Computed values

Compound  System  Theory  Mean Born effective charge of Y [e]  Mean Born effective charge of Hf [e]  Mean Born effective charge of O [e]
monoclinic P21/c HfO2 with 6.25% cation-site Y doping and 1.56% of O sites vacant for charge compensation  lattice-matched to the polar phase's (111) plane under +2% biaxial strain, own minimum-energy orientation, cation disorder from a single Hf30Y2O63 SQS  r²SCAN+rVV10  3.96  5.12  -2.56